DFT results

crystal  case  method  remark  result
EtSH adsorbed on Si(111), with one H on each top Si atom  coverage 0.87 per nm², intact  RPA+rSE@PBEsol//r²SCAN+rVV10  not checked against measurements  electronic adsorption energy ΔE_ads, exothermic negative -0.25 eV
NH3 adsorbed on α-quartz SiO2(10-10) with 7.6 vicinal silanols per nm²  coverage 0.76 per nm², intact  RPA+rSE@PBEsol//r²SCAN+rVV10  the same calculation in CCSD(T)-corrected RPA+rSE missed its lab check  electronic adsorption energy ΔE_ads, exothermic negative -0.68 eV
CHF3 on an initially clean (110) surface of RuAl  coverage 1.00 per nm², intact  rev-vdW-DF2  the same calculation in r2SCAN+rVV10 missed its lab check  electronic adsorption energy ΔE_ads, exothermic negative -0.19 eV
NH2/fluorinated rutile-TiO2(110) (F_t 5.2 nm⁻², F_br 5.2 nm⁻²)  coverage 0.87 per nm², intact  ωB97M-V//r²SCAN+rVV10  not checked against measurements; depends on the slab's thickness; the surface is metastable, as it has a lower form  electronic adsorption energy ΔE_ads, exothermic negative -0.53 eV
WF6 adsorbate on chlorinated P2_1/c HfO2(-111), 2.3 terminal and 6.9 bridging Cl nm⁻²  coverage 0.76 per nm², intact  rev-vdW-DF2//r²SCAN+rVV10  not checked against measurements  electronic adsorption energy ΔE_ads, exothermic negative -0.24 eV
N2/fluorinated α-Al2O3(0001) (15.3 bridging F nm⁻²)  coverage 0.73 per nm², intact  rev-vdW-DF2//r²SCAN+rVV10  not checked against measurements  electronic adsorption energy ΔE_ads, exothermic negative -0.09 eV
SiHMe3 adsorbed on Ru(0001), with a quarter layer of O in hcp hollows (2×2)  coverage 0.99 per nm², intact  vdW-DF2  not checked against measurements; at best metastable, as a reacted form is lower in r2SCAN+rVV10  electronic adsorption energy ΔE_ads, exothermic negative -0.95 eV
CHCCCH adsorbed on the Mo(321) surface  -  optB88-vdW//rev-vdW-DF2  the same calculation in rev-vdW-DF2 missed its lab check  adsorbate binding energy (negative = attractive) -5.38 eV; ΔE_f [CH4(g)/H2(g) reference] 3.33 eV